Calculated properties

At the r2SCAN level, NaMn3O6 (space group Cmcm) shows an average volume per atom of 12 Å³ per atom.

At the HSE06 level, Zn4MnTe5 (space group I-4) shows a calculated E_g^dir of 2.54 eV.

At the r2SCAN level, Ta2WCP (space group Cmcm) shows an incompressibility of 271 GPa.

According to r2SCAN, YNb4C5 (space group R-3m) has a density of 7.20 g/cm³, an energy above the convex hull of competing phases of 30 meV/atom, an energy of cohesion of 7.40 eV/atom and a N(E_F) of 0.31 per eV per atom.